First-principles data

DFT (PBEsol) run on Co (space group Fm-3m), atomic carbon adsorbed on the (111) surface, unreconstructed, with the B step (close-packed, with a triangular microfacet), on the vicinal (332) surface with terraces 11.3 Å wide, one C per 7.3 Å of step, with C in the terrace's middle, in an hcp hollow, bonded to 3 Co of the terrace finished: magnetic moment on the C atom = 0.1 μ_B